Calculated properties

rev-vdW-DF2 predicts that CH₃CCH₂ adsorbed on Al/Cu-terminated η2-CuAl (001) (b < c < a axis convention) has a shortest C–Al bond length between adsorbate and surface of 2.05 Å, a longest C-H bond length in the adsorbate of 1.11 Å and a longest intra-adsorbate C-C bond length of 1.50 Å.

rev-vdW-DF2 gives CHC adsorbed on Al-terminated Al3Ti(110) precovered with 10.7 C per nm² (1.4 nm² cell) (remark: the surface itself rearranges; the layer rearranges into a higher form than its reference, and a lower one may exist; the layer has a lower arrangement that the search missed; may include a further rebuilding of the surface) a shortest C–Al bond length between adsorbate and surface of 1.97 Å, a shortest C–Ti bond length between adsorbate and surface of 2.07 Å, a r(C–C) within the adsorbate of 1.49 Å and a carbon–hydrogen bond length in the adsorbate of 1.09 Å.

rev-vdW-DF2 gives C2 adsorbed on Al/Co-terminated CoAl(110) precovered with 14.3 Al per nm² (0.91 nm² cell) (remark: an adsorbed state may be short-lived) a shortest C–Al bond length between adsorbate and surface of 1.99 Å and a r(C–C) within the adsorbate of 1.27 Å.

rev-vdW-DF2 gives CH₃ on iPr-amd-precovered Al/Ni-terminated NiAl(110) (1.2 iPr-amd/nm²) (1.64 nm² cell, iPr-amd: N,N'-diisopropylacetamidinate) a shortest C–Al bond length between adsorbate and surface of 2.20 Å, a shortest C–Ni bond length between adsorbate and surface of 2.26 Å and a carbon–hydrogen bond length in the adsorbate of 1.11 Å.